Q: What does scalar-relativistic PBE0 give for a free pair of neutral iron and barium atoms (energy: CM frame, scattering: classical, potential: repulsive part, state: lowest found) (remark: not checked against measurements)?
A: The transport cross section at 100 eV is 4.16 Å², the transport cross section at 300 eV is 2.70 Å², the transport cross section at 1000 eV is 1.52 Å² and the transport cross section at 3000 eV is 0.804 Å².

Q: What does HSE06 ΔSCF give for a Ga atom (bonded to 4 As at 2.49 to 2.83 Å; 2.5 Å from the defect's centre; 2.5 Å into the In0.5Ga0.5As from the interface) at an As dangling bond (backed by one As, one Ga and one In) (charge -1; 1.0 Å into the In0.5Ga0.5As from the interface) in a stack of Al₂O₃-covered, arsenic-terminated In₀.₅Ga₀.₅As(001) (remark: atoms' shifts narrowly missed their lab check; one small model of the interface; the alloy is an ordered stand-in)?
A: The Ga 2p core-level shift (CLS) referenced to the same atom in the defect-free cell is -0.46 eV.

Q: What does r2SCAN-D4//ωB97X-D3(BJ) give for gaseous HfCl2I (name: dichloroiodohafnium) (remark: not checked against measurements)?
A: The ionization energy without geometry relaxation is 7.85 eV, the adiabatic IE is 7.60 eV and the adiabatic electron affinity is 1.13 eV.

Q: What does harmonic transition-state theory on rev-vdW-DF2 give for *SiH₃SiH₂SiH₂ → *SiH₃SiH₂ + *SiH₂ on the Si-terminated (110) facet of Mo₅Si₃ (remark: this method missed its lab check on barriers)?
A: The log10 of the reverse rate constant in s⁻¹ at 300 °C, per site at unit coverages is 3.5.

Task: estimate the PBEsol on HSE06 geometries result for the model's 5 Ge atoms bonded to three O and one Ge in the Ge in a stack of GeO2 on Ge(001) (model 2) (remark: atoms' shifts narrowly missed their lab check; one small model of the interface).
Answer: average initial-state Ge 2p core-level shift relative to the mean binding energy inside the germanium 0.08 eV, lowest initial-state contribution to the Ge 2p chemical shift from the mean peak position inside the germanium -0.09 eV and highest Ge 2p binding energy shift in the initial-state approximation, referenced to the average inside the germanium 0.29 eV

Q: What does r2SCAN + spin-orbit coupling + Boltzmann transport with a constant mean free path give for ZnNi₂La₂ [Immm] (relaxed using the r2SCAN functional, a the shortest axis and c the longest) (remark: the same calculation in r2SCAN missed its lab check; a component's sign depends on the scattering that is assumed)?
A: The low-field ordinary Hall constant at 295 K for a field applied along the a direction (positive if hole-like) is -3.49 ×10⁻¹⁰ m³/C, the 295 K ordinary Hall coeff. (low field, B along b, − for electrons, + for holes) is 3.64 ×10⁻¹⁰ m³/C, the ordinary Hall resistivity per unit field ρH/B at 295 K for weak B along c (negative for electron-like conduction) is 1.31 ×10⁻¹⁰ m³/C and the direction-averaged initial slope dρ_H/dB of the ordinary Hall resistivity at 295 K (negative if electron-like) is 0.488 ×10⁻¹⁰ m³/C.

Task: estimate the HSE06 on r2SCAN geometries result for an H atom (of a hydroxyl; nearest O at 0.966 and 2.61 Å; its O has Ga at 1.97 Å (which has 4 O), In at 2.24 Å (5 O), Zn at 2.31 Å (5 O)) at interstitial H (charge +1; as a hydroxyl; nearest metals Ga at 2.4 Å, In at 2.6 Å, Zn at 2.8 Å, Ga at 3.2 Å and Zn at 3.3 Å) in low-density non-crystalline InGaZnO₄ (mass density 4.75 g/cm³) (remark: such values missed their lab check, which had only other elements; a learned potential made the glass).
Answer: electric quadrupole coupling constant C_Q of the ²H nucleus 0.308 MHz and ηQ 0.06

Q: What does r2SCAN give for InP (F-43m) with C on 6.25% of the In sites (1.2×10²¹ cm⁻³) (periodic array of neutral dopants, at the undoped r2SCAN+rVV10 lattice, site symmetry 3m, no spin-orbit coupling) (remark: not checked against measurements; another form is close in energy, and other methods may prefer it; other states lie between the host-like edges)?
A: The calculated minimum filled-to-empty band gap E_gap of the doped material across the Brillouin-zone sampling points is 0.205 eV.

Task: estimate the HSE06 on r2SCAN+rVV10 geometries result for P21/c Hf₀.₅Zr₀.₅O₂ with 6.25% of the cations replaced by Ce (εxx = εyy = +2% referred to the polar phase's (001) plane, this phase's own lowest-energy orientation, one SQS realization, Hf₁₅Zr₁₅Ce₂O₆₄) (remark: not checked against measurements).
Answer: calculated band-gap energy (counting any defect levels) 4.07 eV

Q: What does rev-vdW-DF2 give for Co(PF₃)₄(ads) on (Co,Si)-terminated CoSi(100) (Si precoverage = 12.8 atoms/nm²) (surface cell area 1.56 nm²)?
A: The closest Co(ads)–Si(surf) contact is 2.51 angstrom, the longest cobalt-phosphorus bond length in the adsorbate is 2.10 angstrom and the longest fluorine-phosphorus bond length in the adsorbate is 1.59 angstrom.

Q: What does scalar-relativistic MP2 give for a free pair of neutral nickel and selenium atoms (most stable electronic state found, E = 0 for the dissociated atoms) (remark: not checked against measurements)?
A: The interatomic potential at 0.25 Å is 9768.0 eV, the interatomic potential at 0.8 Å is 284.7 eV, the interatomic potential at 0.9 Å is 163.1 eV, the interatomic potential at 1 Å is 95.39 eV, the interatomic potential at 1.1 Å is 56.72 eV and the interatomic potential at 1.2 Å is 33.18 eV.

Q: What does r2SCAN-D4//ωB97X-D3(BJ) give for the gas-phase reaction Al(CH3)3 + Si(NH2)4 → Al(NHSi(NH2)3)(CH3)2 + CH4 (second reactant: a molecular model of an amino group; surface modeled: silicon nitride) (remark: not checked against measurements)?
A: The enthalpy of activation at 298 K (singlet pathway, from separated reactants) is -8.2 kJ mol⁻¹.

Q: What does rev-vdW-DF2 give for atomic O adsorbed on Mo(110) precovered with 7.1 C per nm² (1.12 nm² cell) (remark: this method missed its lab check on clean surfaces; the surface itself rearranges; the layer rearranges into a lower form than its reference; the layer has a lower arrangement that the search missed; the search may have missed a lower arrangement of the layer; may include a further rebuilding of the surface)?
A: The formation energy relative to H₂O(g) and H₂(g) is -1.94 eV and the shift in adsorption energy vs. the clean surface (positive if weaker) is -0.11 eV.

Q: What does PBE0-D3(BJ)//ωB97X-D3(BJ) give for gaseous GeH3(SH) (name: (sulfanyl)germane) (remark: not checked against measurements)?
A: The ionization energy without geometry relaxation is 9.57 eV and the adiabatic IE is 9.34 eV.

Task: estimate the HSE06 on r2SCAN geometries result for an O atom (bonded to 1 In and 3 Zn at 1.93 to 2.43 Å) in a-In–Ga–Zn–O with cation ratio In:Ga:Zn = 5:1:6 (pristine, quenched model 2) (remark: such values missed their lab check; a learned potential made the glass).
Answer: ¹⁷O C_Q -2.64 MHz

Task: estimate the rev-vdW-DF2//r2SCAN+rVV10 result for the etch step (*N)SiF3 + FNO(g) → *N(NO) + SiF4(g) (FNO breaking the last Si-N back bond; once the site has reacted with 2 HF) on amorphous Si3N4 with 4.3 F and 4.3 NH per nm² (at the Si that starts bonded to F at 1.57, F at 1.58, F at 1.58 and N at 1.67 Å, whose 1.67 Å bond breaks, 1.16 nm² cell) (remark: r2SCAN+rVV10 missed its lab check on barriers; a lower path may exist; its edge-sharing tetrahedra may be unusually reactive; one patch of a glass that a learned potential made; one site of one small amorphous model; the surface is metastable, as it has a lower form).
Answer: barrier height ΔE‡ above the adsorbed pre-reaction complex 0.46 eV, ΔE‡ measured from the separated reactants 0.04 eV, reverse barrier height measured from the adsorbed product state 1.15 eV and maximum energy increase from any state to any later state along the reaction path, counting desorption 0.46 eV

Task: estimate the r2SCAN ΔSCF on r2SCAN+rVV10 geometries result for an F atom (in F5W; bonded to W, and to Al of the surface; F-W 2.07 Å, F-surface Al 1.87 Å; one of 2 alike) of reacted WF6 (split into F5W (on Al and Ni) and F (on Al)) on bare NiAl(110) (coverage 1.08 per nm²) (remark: not checked against measurements; other products may be lower).
Answer: F 1s XPS chemical shift referenced to F bonded to W in the free WF₆ molecule after addition of the adsorbate-free surface's work function -3.28 eV, F 1s initial-state shift vs. W-bound F in WF₆(g), adsorbate-free surface work function added -0.73 eV and final-state relaxation contribution to the F 1s chemical shift from fluorine bonded to tungsten in the free WF₆ molecule, vacuum-referenced by adding the adsorbate-free surface's work function -2.55 eV

Q: What does r2SCAN with HSE06 band edges give for Ru on Zr's site in monoclinic ZrO2 [P21/c] (remark: less sure for a partly filled d or f shell; an unsure finite-size correction; the host's gap may be too narrow)?
A: The E(4-/2-) - E_VBM is 4.73 eV and the E_CBM - E(4-/2-) is 0.47 eV.

Task: estimate the r2SCAN+rVV10//rev-vdW-DF2 result for CH3CH(CH3)OH adsorbed on Al-terminated Al3Ti(110) (remark: the same calculation in rev-vdW-DF2 missed its lab check on binding energies).
Answer: ΔG of adsorption at 200 °C and a pressure of 10 Pa, harmonic adsorbate model 0.32 eV, ΔG of adsorption at 300 °C and a pressure of 10 Pa, harmonic adsorbate model 0.56 eV and ΔG of adsorption at 400 °C and a pressure of 10 Pa, harmonic adsorbate model 0.80 eV

Task: estimate the BEEF-vdW on rev-vdW-DF2 geometries result for an ordered monolayer of the thiol C18H38S (R-SH → RS* + ½ H2, R = octadecyl) on clean Cu(111) (remark: this kind of calculation missed its lab check; without the metal adatoms that real thiolates bind).
Answer: optimal packing density among 3.64, 4.55 and 5.21 (lowest energy per molecule) 4.55 molecules/nm²

Task: estimate the r2SCAN+rVV10 result for the removal of one surface atom as GaF3(g) on GaN(0001), with OH on three in four of the top Ga atoms and H2O on the rest, after adsorbing 3.8 HF per nm² (1.05 nm² cell) (remark: not checked against measurements; a rebuilt layer, which a real surface needn't reach; an upper bound; the polar slab has an unscreened field; the starting surface has a lower form).
Answer: lowest-energy removal cost among the sites examined, any ligands taken off the surface 3.19 eV

Q: What does harmonic transition-state theory on r2SCAN+rVV10//rev-vdW-DF2 give for Ta(HCl)NCl* dissociation into TaNCl* + HCl* on the nitrogen-terminated (101̄1) surface of ε-TaN (remark: the same calculation in rev-vdW-DF2 missed its lab check on barriers; a reactant or product has no intact minimum)?
A: The base-10 logarithm of the forward reaction rate constant in s⁻¹ at 200 °C is 8.9, the base-10 logarithm of the forward reaction rate constant in s⁻¹ at 300 °C is 9.7 and the base-10 logarithm of the forward reaction rate constant in s⁻¹ at 400 °C is 10.2.

Task: estimate the r2SCAN ΔSCF on r2SCAN+rVV10 geometries result for an N atom (bonded to 2 C and Si) of intact adsorbed SiH(NMe2)3 on adsorbate-free Si(100) with buckled Si-Si dimers in a p(2×2) arrangement (adsorbed at an areal density of 0.85/nm²) (remark: its lab check passed, but had no case like this; at best metastable, as a reacted form is lower).
Answer: N 1s binding energy (referenced to the vacuum level of the adsorbate-free surface, calibrated to one measured line) 405.42 eV

Q: What does r2SCAN+rVV10 give for one tin atom on free-standing monolayer 1H-WSe₂ with a vacancy of one tungsten and three of its selenium neighbours (cut from the upper face) (adatom binding site reached from the lower side)?
A: The q_Bader(Sn) is 0.52 e, the Hirshfeld magnetic moment of Sn is 0.00 Bohr magnetons, the spin moment of the whole cell (N↑ − N↓) is 0 Bohr magnetons and the closest Sn–W distance is 2.82 angstrom.

Task: estimate the rev-vdW-DF2 result for one iridium atom adsorbed on the (111) surface of iridium already carrying 5.8 oxygen atoms per square nanometer (surface cell area 1.03 nm²).
Answer: shortest Ir-Ir bond length at the adsorbate/surface interface 2.53 angstrom

Task: estimate the ωB97M-V/SMD//B3LYP-D4 result for the second intermediate in the aqueous cleavage of the Ge-N bond of Ge(OH)3-NH2 (a cluster model of the oxidised surface of a nitride of Ge) by H2O2 (keeping its O-O bond) (3 further explicit waters, etchant at 1 mol/L, associative path; at this point: adduct).
Answer: Ge–N(leaving group) Wiberg bond index 0.47, intrinsic atomic orbital (IAO) charge on the Ge center 1.67 e and q_IAO(leaving N) -0.75 e

Q: What does r2SCAN-D4//ωB97X-D3(BJ) give for the gas-phase dissociative electron attachment e⁻ + Hf(NMe2)2 → Hf(NMe2) + NMe2⁻ (remark: not checked against measurements)?
A: The thermochemical threshold at 0 K is 3.29 eV.

Q: What does r2SCAN+rVV10 give for tricarbonyl(trimethylenemethane)ruthenium adsorbed on a full inhibitor layer of butanethiol (bound by BuSH → C4H9S* + H*; 5.1 per nm²) on clean (001) surface of C54-TiSi₂ (1.57 nm² supercell) (remark: the slab has a lower form)?
A: The shortest distance from the molecule's O to an inhibitor's H is 2.44 angstrom, the precursor Ru height above the top non-hydrogen atom of the undisturbed layer is 2.1 angstrom and the net Bader charge of the adsorbed molecule is -0.01 e.

Q: What does RPBE//rev-vdW-DF2 give for SiCl(ads) on W(110) (surface cell area 1.14 nm²) (remark: at best metastable in rev-vdW-DF2; a forced packing, past saturation; lies above a mixture of thinner and denser layers in rev-vdW-DF2)?
A: The ΔEf per adsorbate at θ = 11.4 nm⁻² (ref. SiH₄(g), HCl(g), H₂(g)) is -0.98 eV and the ΔEf per adsorbate at θ = 13.2 nm⁻² (ref. SiH₄(g), HCl(g), H₂(g)) is -0.23 eV.

Task: estimate the optB88-vdW//r2SCAN+rVV10 result for the reaction O-H* + Si2Cl6 → O-Si(SiCl3)Cl2* + HCl on non-crystalline SiO₂ with 4.1 surface OH groups per square nanometer (1.45 nm² supercell) (remark: r2SCAN+rVV10 missed its lab check on barriers; one patch of a glass that a learned potential made; the saddle may be that of another motion; the slab has a lower form).
Answer: barrier height measured from the adsorbed state 0.90 eV and transition-state energy referenced to the reactants at infinite separation -0.13 eV

Q: What does LAK on r2SCAN geometries give for a Zn atom (bonded to 4 O at 1.90 to 2.02 Å) in a-In–Ga–Zn–O with cation ratio In:Ga:Zn = 2:2:1 (pristine, quenched model 5) (remark: such values missed their lab check; a learned potential made the glass)?
A: The ⁶⁷Zn quadrupole coupling C_Q (eQV_zz/h) is -14.0 MHz.

Task: estimate the DLPNO-CCSD(T)/CBS//B3LYP-D4 plus ωB97M-V/SMD solvation with no outer waters and a literature proton hydration energy result for the aqueous equilibrium [Ta(HPO4)(OH)3(H2O)2] ⇌ [Ta(HPO4)(OH)4(H2O)]⁻ + H⁺ (ligand, in any protonation state: phosphate) (remark: the same calculation in ωB97M-V/SMD missed its lab check; the method's mean absolute error on like measurements is 4.4 log units).
Answer: pKa (25 °C) 1.7